DFT results

## S in place of one Ni atom 0.2 Å below the Al/Ni-terminated NiAl(110) surface, S relaxes off the site
BEEF-vdW on rescaled rev-vdW-DF2 geometries results
remark: the same calculation in rev-vdW-DF2 missed its lab check on pure metals
ΔE_subst with H₂S(g) → S + H₂(g) as the S source and ferromagnetic Ni(s) as the Ni sink: -0.53 eV
segregation energy ΔE_seg referenced to a like site 4.2 Å beneath the surface (negative values favour this site): -3.18 eV

## a-InGaZnO₄ cooled at a rate of 270 × 10¹² K/s, O atom (bonded to 1 In, 1 Ga and 1 Zn; to 1 In, 1 Ga and 2 Zn without the defect; 2.76 Å from the defect) at an O vacancy (charge 0; the missing O was bonded to 3 In and 1 Ga; nearest metals In at 1.5 Å, In at 2.1 Å, In at 2.4 Å, Ga at 2.8 Å and In at 3.7 Å)
DFT-r2SCAN results
remark: not checked against measurements; a learned potential made the glass; with the core hole its sign may differ
O 1s binding energy shift without final-state effects, relative to the O average in the defect-free film: 0.07 eV
O 1s BE shift (initial state only, same atom, defective minus pristine): -0.17 eV

## MoSi₂ (space group No. 139), point defect Al_Mo
DFT-r2SCAN results
point-defect relaxation volume from a 225-site supercell calculation: 3.5 Å³
nearest defect atom–Si distance: 2.65 Å
Bader charge on the Al point-defect atom: 2.01 e

## SiH₃ on fluorinated α-Al₂O₃(0001) with 15.3 bridging F/nm², adsorbed without dissociation, 0.73/nm²
RPBE-D3//r2SCAN+rVV10 results
remark: not checked against measurements
binding energy to the surface (negative if bound): -0.19 eV

## RuCl₂(CO)₃_ads → RuCl(CO)₃_ads + Cl_ads step on the Ru/Si-terminated surface of CsCl-type RuSi(110)
RPBE//rev-vdW-DF2 results
remark: this method puts whole depositions too far uphill
reaction energy at infinite separation of the adsorbed species: -0.24 eV

## gas-phase dissociative ionization e⁻ + GaH2(OEt) → GaH2 + OEt⁺ (rearranged) + 2 e⁻
PBE0-D3(BJ)//ωB97X-D3(BJ) results
remark: not checked against measurements
thermodynamic threshold (T = 0 K): 10.19 eV

## SiCl₃OCH(CH₃)₂ on (131)-oriented C54 TiSi₂ with a mixed Si/Ti terminating layer (crystal axes chosen so that a < b < c)
r2SCAN+rVV10//rev-vdW-DF2 results
remark: the same calculation in rev-vdW-DF2 missed its lab check on binding energies
ΔG_ads (harmonic approximation, 200 °C, 10 Pa): 0.12 eV
ΔG_ads (harmonic approximation, 300 °C, 10 Pa): 0.40 eV
ΔG_ads (harmonic approximation, 400 °C, 10 Pa): 0.68 eV

## CH₂NH₂* → CHNH₂* + H* on the Si-terminated CoSi₂(111) surface
r2SCAN+rVV10//rev-vdW-DF2 results
remark: not checked against measurements
reaction energy at infinite separation of the adsorbed species: 0.09 eV

## prereaction complex for the ligand exchange InCl₃(g) + SiH₂Cl₂(g) → InHCl₂(g) + SiHCl₃(g), singlet spin state
ωB97X-D3(BJ) results
In-Cl bond length (bond that breaks during the reaction): 2.31 Å
In-Cl MBO (bond broken on reaction): 0.99
Si-H bond length (bond that breaks during the reaction): 1.47 Å
Si-H MBO (bond broken on reaction): 0.94
In–H distance (bond formed in the reaction): 3.23 Å
In-H Mayer bond order (bond formed by the reaction): 0.00

## HCl-mediated Si–Ge bond scission in the SiGe model cluster Si(GeH₃)(OH)₂-GeH₃ in water, 1 M pre-complexed etchant, +3 explicit H2O, direct reaction, no adduct formed
PBE0-D3(BJ)/SMD//B3LYP-D4 results
remark: this method missed its lab check
ΔG of the reactant complex vs. separated reactants (25 °C): 8.1 kJ mol⁻¹
G(TS1) − G(separated reactants) for Si-Cl formation and Si-Ge cleavage at 25 °C: 95.3 kJ mol⁻¹
Gibbs free energy of the intermediate (bond cleaved, new group on the central atom) relative to the separated reactants at 25 °C: 77.4 kJ mol⁻¹
Gibbs free energy change from the isolated reactants to the second transition state (involving 2 H transfers) at 25 °C: 75.0 kJ mol⁻¹
free energy of the product complex with respect to the isolated reactants at 25 °C: -42.7 kJ mol⁻¹

## OH-terminated α-cristobalite SiO₂(101), 4.9 single SiOH/nm², reaction O-MoCl2(OH)2* + H2O → O-MoCl(OH)3* + HCl (co-reactant's ligand exchange; following O-H* + MoCl5 → O-MoCl4* + HCl and then O-MoCl4* + H2O → O-MoCl3(OH)* + HCl and then O-MoCl3(OH)* + H2O → O-MoCl2(OH)2* + HCl; the grafted Mo is bonded to one O of the surface), 1.63 nm² surface cell
transition-state theory on HSE06-D3(BJ)//r2SCAN+rVV10 results
remark: r2SCAN+rVV10 missed its lab check on barriers; a lower path may exist; other bonds change too; the products lie above the transition state
log₁₀ of the first-order rate constant for reaction from the adsorbed state, in s⁻¹, at 300 °C: 7.2
log₁₀ of the first-order rate constant for reaction from the adsorbed state, in s⁻¹, at 400 °C: 8.0

## gaseous BCl3(NHMe2), name: trichloro(dimethylamine)boron
ωB97M-V//ωB97X-D3(BJ) results
Cl 3p character of the orbital vacated on vertical ionization: 99 %
hole-orbital RMS radius (vertical ionisation): 2.1 Å

## missing O atom with N added, near the boundary of amorphous SiO₂ on amorphous InGaZnO₄ (model 2), z = 0.5 Å into amorphous InGaZnO₄, with z = 0 at interface 2
DFT-r2SCAN results
remark: one site in one model; the defect moves or rebonds away from this site; a lower structure may be missing; not checked against measurements
energy of reaction for passivation, atoms referenced to N₂ molecules, Fermi energy at midgap of a-InGaZnO₄ (negative = exothermic): 2.74 eV
energy change on passivation from NH₃, evolving 3/2 H₂, with the Fermi level at midgap of amorphous InGaZnO₄ (exothermic < 0): 3.73 eV

## gas-phase reaction TiCl3(NHEt) → TiHCl3 + HN=CHMe
CCSD(T)//PBE0-D3(BJ) results
remark: not checked against measurements
reaction enthalpy ΔHr at T = 298 K: 224.5 kJ mol⁻¹

## MgNiGe (space group No. 62)
DFT-r2SCAN results
remark: not checked against measurements
EPC constant λ: 0.348
a-axis transport EPC constant: 0.346
transport e-ph coupling strength in the b direction, λtr,b: 0.354
transport electron-phonon coupling strength λtr for current along c: 0.310
ω_log: 14.8 meV

## bare W(110) as against amorphous SiO₂ with 4.1 × 10¹⁴ OH/cm², initial uptake of HfCl4 after the inhibitor (dimethylamino)trimethylsilane (100 Pa; a full layer wherever it stays), precursor pressure of 10 Pa
transition-state theory on optB88-vdW//r2SCAN+rVV10 (no better than guessing on published processes) results
remark: r2SCAN+rVV10 missed its lab check on sticking probabilities; first steps on ideal surfaces, not a film's selectivity; one patch of a glass that a learned potential made; the slab has a lower form; this approach missed its lab check on selectivity; uptake on SiO2 may be too high; uptake on W(110) is rough
decadic logarithm of the uptake rate ratio r(W(110))/r(SiO₂) at 150 °C: 7.0
decadic logarithm of the uptake rate ratio r(W(110))/r(SiO₂) at 250 °C: 5.7

## 3C-SiC, point defect Zn_C, charge state +4, off-site Zn (interstitial–vacancy-like), free-carrier scattering neglected, defect concentration 1×10²⁰ cm⁻³
r2SCAN + T-matrix and Boltzmann transport results
remark: this method missed its lab check on dopants that give free carriers; the defect's scattering is probably a little low; may not be converged in the phonon mesh
phonon thermal conductivity at 300 K with mean free paths limited to 20 nm by boundary scattering: 26.3 W m⁻¹ K⁻¹
phonon thermal conductivity at 300 K with mean free paths limited to 100 nm by boundary scattering: 49.8 W m⁻¹ K⁻¹
phonon thermal conductivity at 300 K with mean free paths limited to 1000 nm by boundary scattering: 73.1 W m⁻¹ K⁻¹

## pristine rhodium (111) substrate, C atom (in C8H10O2Ru; bonded to 3 C and Ru; one of 2 alike) of the adsorbed product of the step Ru(dmbd)(CO)3 → Ru(dmbd)(CO)2* + CO* (dmbd = 2,3-dimethylbutadiene), coverage 1.01 × 10¹⁴ cm⁻²
RPBE ΔSCF on r2SCAN+rVV10 geometries results
remark: its lab check passed, but had no case like this; the product may have lower forms; a charge-transfer final state, so the main line may lie higher
EB(C 1s) (EF = 0, calibrated to one experimental line): 284.43 eV

## hexacoordinate site on the (100) face of ScF₃, reaction Sc* + 3 F* + 2 Hacac(g) → Sc vacancy + ScF(acac)2(g) + 2 HF(g) at a top Sc atom (originally bonded to 6 F), 1.62 nm² surface cell
HSE06-D3(BJ)//r2SCAN+rVV10 results
remark: r2SCAN+rVV10 missed its lab check on which materials etch; includes a rearrangement of the surface; the vacancy's form may be peculiar to r2SCAN+rVV10
overall reaction energy per removed atom: 3.84 eV

## gas-phase reaction SbH2(NCO) → SbH2 + NCO
ωB97M(2)//PBE0-D3(BJ) results
remark: not checked against measurements
bond dissociation enthalpy (BDE) at 298 K: 316.4 kJ mol⁻¹

## aqueous Si-O scission with NH₂O⁻ as the etching species (Si(OSiH₃)F₂-OSiH₃ cluster for SiO₂), with 3 extra explicit water molecules and 1 M etchant, via an associative route
ωB97M-V/SMD//B3LYP-D4 results
remark: this method missed its lab check
free energy of the product complex with respect to the isolated reactants at 25 °C: -39.5 kJ mol⁻¹

## amorphous In-Ga-Zn-O (In:Ga:Zn = 2:1:1), In atom (bonded to 6 O; to 5 O without the defect; 3.72 Å from the defect) at an O vacancy (charge +2; the missing O was bonded to 1 In, 1 Ga and 1 Zn; nearest metals Ga at 2.1 Å, Zn at 2.1 Å, In at 2.3 Å, In at 3.7 Å and In at 3.8 Å)
HSE06 on r2SCAN geometries results
remark: such values missed their lab check, which had only other elements; a learned potential made the glass
¹¹⁵In C_Q: -245 MHz

## dissociative electron attachment to gas-phase TiO(OH) yielding Ti(OH)⁻ + O
B2GP-PLYP-D3(BJ)//ωB97X-D3(BJ) results
remark: not checked against measurements
thermodynamic threshold (T = 0 K): 6.32 eV

## RuH₂(PF₃)₃* → RuH₂(PF₃)₂* + PF₃* on Ru(0001)
harmonic transition-state theory on RPBE//rev-vdW-DF2 results
remark: an earlier saddle may be higher
log10 k_fwd (s⁻¹) at 200 °C: 10.6
log10 k_fwd (s⁻¹) at 300 °C: 11.0
log10 k_fwd (s⁻¹) at 400 °C: 11.3